ωB97M-V with measured sublimation enthalpies and rev-vdW-DF2's formation energy of the solid run on reaction Mo((CH3)3CN)2(N(CH3)2)2(g) + Si2H6(g) → MoSi2(s) + 2 (CH3)3CNH2(g) + 2 CH3NCH2(g) + 2 H2(g) (remark: this method missed its lab check) finished: ΔH_298K for the reaction = -2.69 eV
RPBE//r2SCAN+rVV10 run on initially bare diamond(100), with symmetric dimers (2×1), after adsorbing 11.9 HF per nm², removal of one surface atom as CF4(g), surface area of 1.01 nm² per cell (remark: not checked against measurements; an upper bound; r2SCAN+rVV10's magnetism here may be an artefact) finished: ΔE_rem (minimum over sites found, any ligands supplied by the surface) = 5.14 eV
r2SCAN (VASP) run on AsGa (F-43m), lithium interstitial at an intrinsic-type stacking fault with (111) fault plane, charge q = +1, vs. its ground-state bulk site on the polar fault's lower-energy side (remark: not checked against measurements; a relaxation didn't converge; uncertain by about 0.005 eV from the potential step across the fault) finished: relative energy of the site coordinated by 4 Ga and 6 As atoms, 11.1 Å from the fault centre towards the cation-terminated face = 0.139 eV, defect site energy at a distance of 11.9 Å from the central plane of the fault in the anion-face direction (coordination: 4 Ga, 6 As) = 0.140 eV
hybrid DFT (HSE06) run on zinc-blende GaSb, chromium-for-gallium substitution, ground-state configuration in each charge state (remark: a charge isn't stable at this strain; not checked against measurements) finished: change in defect formation energy at +2% biaxial strain in the (001) plane, most favorable orientation, charge state 0 = -94 meV
HSE06-D3//r2SCAN+rVV10 run on CO adsorption on fluorinated monoclinic ZrO2(001), bridging F coverage 7.5 nm⁻², molecular adsorption, coverage 0.93 nm⁻² (remark: not checked against measurements) finished: adsorption energy (negative if bound) = -0.54 eV
rev-vdW-DF2 on r2SCAN+rVV10 geometries run on Nb2O5 in non-crystalline form, reaction Nb-O + H2 → Nb-H + H-O of one molecule with one Nb-O bond, one representative site, d(Nb–O) = 2 Å, ∠Nb–O–Nb = 163°, attacked Nb bound to 6 O, leaving O to 2 Nb (remark: not checked against measurements; a learned potential made the glass; the search is unsure in glasses with a metal) finished: E(pre-reaction complex) − E(empty glass) − E(free molecule) = 0.51 eV
PBEsol ΔSCF on r2SCAN geometries run on diamond-cubic Ge, substitutional aluminum atom adjacent to a substitutional sulfur atom, at the measured lattice, charge +1, atom: Al with 1 S at 2.44 Å and 3 Ge at 2.45 to 2.46 Å, part of the defect (remark: such values missed their lab check, which had only other elements; one k-point can split like atoms by about 0.3 eV; less sure, as charge may have moved towards the hole) finished: Al 2p BE shift referenced to the aluminum-on-germanium defect with charge -1 = 1.16 eV
hybrid DFT (HSE06) run on zinc-blende SiGe (F-43m), B on Ge's site next to interstitial F, an ordered alloy, charge -1, spin 1/2, about Cs symmetry, nucleus: Si with 4 Ge at 2.36 to 2.41 Å, 2.36 Å from the atom with the most spin, mean of 2 alike (remark: this charge is never the stable one; probably depends on the cell's size; the isotropic part lacks core polarization) finished: isotropic hyperfine interaction with the ²⁹Si nucleus = -76.5 MHz, ²⁹Si dipolar hyperfine coupling T (A∥ = a_iso + 2T) = -3.02 MHz
PW6B95-D3(BJ)//ωB97X-D3(BJ) run on the gas-phase abstraction Sc(N(CH3)2)3 + H → Sc(CH3NCH2)(N(CH3)2)2 + H2 (remark: the same calculation in ωB97M-V missed its lab check on activation energies) finished: activation enthalpy at 298 K relative to the separated reactants on the doublet surface = -42.3 kJ/mol
hybrid DFT (HSE06) run on CuAu-I ordered InGaAs2 (P-4m2), Sn on In's site next to a vacancy of Ga, an ordered alloy, in its lowest form at each charge (remark: not checked against measurements) finished: double acceptor level (-/2-) above Ev = 0.34 eV, pressure derivative of the (-1/-2) level position above the valence-band maximum = -15 meV/GPa, linear pressure coefficient of E_CBM − ε(-1/-2) = 118 meV/GPa
DFT (r2SCAN) run on TaN (P-6m2), cleavage through a sheet of Ru on Ta sites in the (10-10) plane, WC-type structure, 2.95 Ru per nm² or 1 per 4 primitive cells of the plane, neutral cell, cut between atomic planes 1.70 Å apart, with N outermost on one side and Ta on the other (remark: not checked against measurements; r2SCAN probably overstates the clean faces' magnetism; the clean faces are a reconstruction, which may need heat to form) finished: relaxed ΔW_sep per Ru atom (bulk-to-surface E_seg, negative if embrittling) = -0.72 eV, relative change in relaxed work of separation with respect to the pure crystal = -8.1 %, Griffith work of fracture after relaxation (both fracture surfaces together) = 3.83 J/m2
DFT (r2SCAN) run on 4H-SiC (P63mc), S on C's site next to interstitial H, on the quasi-cubic site of C, net spin 0 μB at charge +3 and 1 μB at charge +2 (remark: it has rearranged away from the named sites; one charge is never the lowest (negative U); the pair isn't bound at some charges; this method missed its lab check) finished: triple donor level (3+/2+) above Ev = 1.06 eV, triple donor level (3+/2+) below Ec = 1.55 eV
DFT (r2SCAN) run on Cl substituting for Co at the coincidence interface of B20 CoSi(001) with Ru(0001), most stable site, one solute atom per 0.96 nm², matched at 5:15 surface cells, rotated by 11.6°, Ru strained by 2.5% and -1.4% (remark: an idealized interface, with no sites tried inside the Ru; r2SCAN probably overstates its magnetism; may not be fully relaxed; the host has moments that may be an artifact; the interface was relaxed in a higher electronic state) finished: distance between the chlorine solute and its closest silicon neighbor = 2.12 Å, distance between the chlorine solute and its closest cobalt neighbor = 2.17 Å, distance between the chlorine solute and its closest ruthenium neighbor = 2.23 Å, Bader charge of solute Cl = -0.80 e, Voronoi volume VV of solute Cl = 13.7 Å³
DFT (r2SCAN) run on amorphous oxide with a metal composition of In:Ga:Zn = 5:1:3, O atom (neighbours Zn at 1.98 Å (which has 4 O), In at 2.19 Å (5 O), In at 2.30 Å (4 O), In at 2.34 Å (6 O); 3.65 Å from the defect) at an O vacancy (charge 0; the missing O was bonded to 2 In and 2 Zn; nearest metals Zn at 1.5 Å, In at 1.9 Å, In at 2.0 Å, Zn at 2.9 Å and Zn at 3.5 Å) (remark: not checked against measurements; a learned potential made the glass; the structure isn't a minimum in HSE06; with the core hole its sign may differ) finished: initial-state ΔBE(O 1s) vs. the O mean in the defect-free film = 0.11 eV, defect-induced initial-state shift in the O 1s binding energy of the same atom = -0.20 eV
RPBE//rev-vdW-DF2 run on the reaction Rh(EtCp)(cod)* → Rh(cod)* + (EtCp)* on Rh(111) precovered with 5.7 CO per nm², 1.57 nm² cell, cod: 1,5-cyclooctadiene (remark: the saddle is mainly another motion than the bond's breaking) finished: Ea from the adsorbed reactant = 0.21 eV
LAK on r2SCAN geometries run on gallium zinc oxide (amorphous, 1 Ga per 5 Zn), O atom (bonded to 4 Zn; 2.97 Å from the defect) at an O vacancy (charge +2; the missing O was bonded to 1 Ga and 2 Zn; nearest metals Ga at 1.8 Å, Zn at 2.1 Å, Zn at 2.5 Å, Zn at 3.2 Å and Zn at 3.6 Å) (remark: such values missed their lab check; a learned potential made the glass) finished: ¹⁷O quadrupole coupling constant (C_Q) = 3.44 MHz
ωB97M-V//r2SCAN+rVV10 run on iPrOH adsorbed on bare monoclinic HfO2(001), coverage 0.95 per nm², reacted: split into C3H7O (on Hf) and H (on O), 1 O-H bond opened (remark: the surface is metastable, as it has a lower form; other products may be lower) finished: reaction energy for chemisorption from the gas, with reaction at the surface (negative = exothermic) = -3.02 eV
r2SCAN+rVV10 run on pristine Ru(0001), band of the rock of NH2 bonded to two Ru (2 modes per cell) at the reacting site after the step N2H4 → NH2* + NH2* (N2H4 dissociates at its N-N bond), in-plane cell area of 1.0 nm² (remark: not checked against measurements; the product may have lower forms) finished: IR intensity per cell with the field normal to the surface = 0.0 km/mol
DFT (PBEsol) run on α-cristobalite SiO2(101) with 4.9 single silanols per nm², band of the bend of OH bonded to Si (the lower in wavenumber of 2 such; 3 modes per cell) at the reacting site after the step In-O-H* + HfCl4 → In-O-HfCl3* + HCl (earlier: InMe3 binds at O-H and loses Me as CH4, then H2O replaces the grafted group's Me with OH, releasing CH4 (twice)), 1.6 nm² cell (remark: not checked against measurements; another conformer than in r2SCAN+rVV10; the product may have lower forms; rough, from few k-points) finished: in-plane IR intensity per cell (x + y) = 510 km/mol
harmonic transition-state theory on RPBE//rev-vdW-DF2 run on reaction Si3H8* → SiH3SiH2* + SiH3* on the Ni/Si termination of NiSi(111) precovered by acac at 1.9 per nm², 1.54 nm² cell, acac: acetylacetonate (remark: an adsorbed state may be short-lived; the surface itself rearranges; only an estimate, as no saddle converged; the reactant is unbound in this method, so this means little) finished: log10 of the forward rate coefficient in s⁻¹ at 200 °C = -5.9, log10 of the forward rate coefficient in s⁻¹ at 300 °C = -3.1, log10 of the forward rate coefficient in s⁻¹ at 400 °C = -1.1
LAK on r2SCAN geometries run on amorphous oxide with a metal composition of In:Ga:Zn = 5:1:6, O atom (bonded to 1 In, 1 Ga and 1 Zn; 3.14 Å from the defect) at an O vacancy holding two H (charge +2; as one H on metal and a hydroxyl; the missing O was bonded to 2 In and 1 Ga; nearest metals Ga at 1.8 Å, In at 2.3 Å, In at 2.4 Å, Zn at 3.4 Å and Zn at 3.7 Å) (remark: such values missed their lab check; a learned potential made the glass) finished: ¹⁷O quadrupole coupling constant (C_Q) = 3.88 MHz
HSE06 on r2SCAN+rVV10 geometries run on a bilayer of MoSiGeN4 (N-Si-N-Mo-N-Ge-N from the bottom) on MoSi2N4 in AbBcBbA BcCaCcB stacking, sites lettered from the bottom, anions in capitals, strained to a common lattice (remark: not checked against measurements) finished: calculated bandgap = 2.0 eV
B2GP-PLYP-D3(BJ)//ωB97X-D3(BJ) run on gas-phase dissociative electron attachment e⁻ + Si(OMe)3(Me-amd) → Si(OMe)2(Me-amd) + OCH3⁻, Me-amd: N,N'-dimethylacetamidinato (remark: not checked against measurements) finished: thermochemical threshold Eth(0 K) = 3.25 eV
DFT (r2SCAN) run on InP (F-43m) at a substitutional Sc doping level of 6.1×10²⁰ cm⁻³ (In-site dopant fraction x = 3.12%), ordered neutral dopants, lattice constants fixed at pristine r2SCAN+rVV10 values (remark: not checked against measurements) finished: mean lattice strain Δa/a on cell relaxation = 0.022 %, Δa/a per unit doping concentration = 0.36 Å³, calculated ΔEg from dopant-induced strain only = -0.004 eV
r2SCAN-D4//ωB97X-D3(BJ) run on gas-phase oxidative addition of CH4 to CoH(PF3)3 to form CoH2(CH3)(PF3)3 (remark: the same calculation in ωB97M-V missed its lab check on activation energies) finished: enthalpic barrier at 298 K from infinitely separated reactants along the singlet reaction path = 18.0 kJ/mol
HSE06+D3(BJ)//r2SCAN+rVV10 run on supported Bi_4 cluster on 1L SnS2 (1T polytype), lowest-energy geometry found, no chemical reaction with the support (remark: the same calculation in r2SCAN+rVV10 missed its lab check) finished: average binding energy per atom of the supported cluster, free-atom reference (positive = bound) = 2.32 eV, fragmentation energy into adsorbed clusters of 2 and 2 atoms = 3.20 eV
HISS run on an N dangling bond (backed by three Ga) with added H near the interface of Al2SiO5 on GaN(0001), 1.2 Å into the GaN from interface 2, the N face, (000-1), of GaN against Al2SiO5 (remark: one site in one model; a metastable level in HSE06; a lower structure may be missing; the carrier is trapped on other atoms nearby; the same calculation in HSE06 missed its lab check) finished: thermodynamic charge-state transition energy (+1/0) from the valence band top of GaN = 1.36 eV
r2SCAN+rVV10 run on Si40O40N18C10H14 model of amorphous SiOCN with 11 at.% hydrogen, reaction Si-O + CH3OH → Si-OCH3 + H-O of one molecule with one Si-O bond, at one 1.68 Å bond picked for a low product, with the attacked Si bonded to 2 O, 1 N and 1 C, and the leaving O to 2 Si at an angle of 153° to the bond (remark: this method missed its lab check on reaction energies; the glass is a bond-switching model) finished: reaction energy relative to the gas-phase molecule and the pristine glass (negative = exothermic) = -0.93 eV
hybrid DFT (HSE06) run on alpha-Al2O3 (R-3c), Cr on Al's site, charge +2, spin 1/2, about C1 symmetry, nucleus: Al with 6 O at 1.82 to 2.05 Å, 2.84 Å from the atom with the most spin (remark: the sign means little, as η is near 1) finished: ²⁷Al CQ = 2.79 MHz, asymmetry of the EFG tensor = 0.98
DFT (r2SCAN) run on O-site vacancy in 1:2 Ga:Zn amorphous oxide (cation atomic ratio) (remark: a learned potential made the glass; not checked against measurements; the RPA puts such levels lower in energy) finished: standard deviation of the (+2/0) charge transition level over sites = 0.28 eV
DFT (r2SCAN) run on restructured amorphous Si3N4 with fluorine and NH, one impact of a neutral 25 eV H atom, normal incidence, aimed 0.1 Å from the highest Si atom, on a line passing 0.69 Å from an F 0.6 Å above the top and 0.10 Å from an Si 0.8 Å below the top, slab at 0 K, at the moment of greatest force on the projectile (remark: not checked against measurements; one trajectory, not a mean; a learned potential made the glass) finished: potential energy referenced to the undisturbed surface and a distant projectile = 19.51 eV
G0W0@ωB97X-D3(BJ)//ωB97X-D3(BJ) run on gaseous GeMe2Et, name: ethyldimethylgermanium (remark: not checked against measurements) finished: IE of occupied level 7, numbered from the top with degenerate levels merged = 13.8 eV, IE of occupied level 8, numbered from the top with degenerate levels merged = 14.1 eV, IE of occupied level 9, numbered from the top with degenerate levels merged = 14.5 eV, IE of occupied level 10, numbered from the top with degenerate levels merged = 15.3 eV, IE of occupied level 11, numbered from the top with degenerate levels merged = 15.6 eV, IE of occupied level 12, numbered from the top with degenerate levels merged = 16.1 eV